First-principles data

Compound  Symmetry  Case  lab value  Theory  Remark  Result
tetragonal GeS<sub>2</sub>  P4<sub>2</sub>/nmc  -  GeS2 (amorphous): refractive index = 2.2 (at 589 nm)  TASK  -  absorption edge at α = 10 μm⁻¹ 4.303 eV; reflectance at 589 nm 17.30 %; index of refraction at 589 nm 2.425; k at 589 nm 0.000; index of refraction at 193 nm 2.815; k at 193 nm 2.050
SrCaAgMg  P-1  2 + 2 superlattice  -  r2SCAN  -  ΔH<sub>f</sub> -0.14 eV atom⁻¹
trigonal Ir<sub>4</sub>NiCoSi<sub>4</sub>  P-3m1  1 + 1 superlattice  -  MACE-MPA-0 (machine-learned potential)  -  single-crystal elastic constant C44 74.69 GPa; isotropic Poisson ratio (VRH) 0.327; speed of sound (longitudinal, polycrystalline) 5.078 km s⁻¹; transverse elastic wave velocity in the polycrystal 2.574 km s⁻¹; Debye temperature from elastic constants 359.5 K
monoclinic Ni<sub>3</sub>Co<sub>2</sub>Fe<sub>3</sub>Mo<sub>2</sub>  Pc  2 + 2 superlattice  -  r2SCAN  doubtful: it relaxed to a cell whose proportions differ from the given one's by over 8%  total magnetic moment per atom 1.06 Bohr magnetons per atom
Sc4Ir2CoNi  R-3m  2 + 2 superlattice  -  HSE06  -  theoretical band gap 0.00 eV
monoclinic Ba<sub>2</sub>CPNI<sub>2</sub>  Cm  -  -  LDA  -  volume per atom 31.7 A^3/atom
hexagonal KCs<sub>5</sub>SbAs  P-6m2  1 + 1 superlattice  -  PET-OMat-S (machine-learned potential)  -  single-crystal elastic constant C11 8.53 GPa; single-crystal elastic constant C12 13.39 GPa; single-crystal elastic constant C13 3.98 GPa; single-crystal elastic constant C33 19.52 GPa; single-crystal elastic constant C44 3.73 GPa; highest Gamma-point phonon wavenumber of the calculated cell 93.08 cm^-1
rhombohedral ordered Ta<sub>0.5</sub>Nb<sub>0.5</sub>  R-3m  -  -  r²SCAN-L  -  density of states within about 0.4 eV of the Fermi energy 0.958 states/eV per atom
Ti2ZnCdMg4  P4/mmm  1 + 1 superlattice  -  HSE06  not the ground state  theoretical band gap 0.00 eV
Ca2Sn4Se3S3  P2/m  1 + 1 superlattice  -  HSE06  -  average electron effective mass 0.21 m_0
SnAt<sub>2</sub>  -  two-dimensional (2D) nanosheet, two layers, parallel, At over Sn  -  HSE06  -  VBM depth below vacuum 5.72 eV
orthorhombic Ga<sub>3</sub>InPNAs<sub>2</sub>  Pmm2  1 + 1 superlattice  -  r2SCAN  -  volume per atom 20.0 A^3/atom
AgGaSeS  Pmm2  1 + 1 superlattice  -  LDA  -  Debye temperature from elastic constants 237.0 K
orthorhombic PtNiMo<sub>2</sub>  Pmm2  3 + 3 superlattice  -  HSE06  -  volume per atom 13.9 A^3/atom
post-perovskite ZnNaF<sub>3</sub>  Cmcm  -  -  MACE-MPA-0 (machine-learned potential)  -  Hill-averaged shear modulus G<sub>H</sub> 27.88 GPa; VRH Young's modulus 71.89 GPa; isotropic Poisson ratio (VRH) 0.289; speed of sound (longitudinal, polycrystalline) 4.854 km s⁻¹; transverse elastic wave velocity in the polycrystal 2.642 km s⁻¹; Debye temperature from elastic constants 382.3 K
monoclinic U<sub>2</sub>SOTe<sub>2</sub>  P2<sub>1</sub>/m  2 + 2 superlattice  -  HSE06  -  theoretical band gap 0.19 eV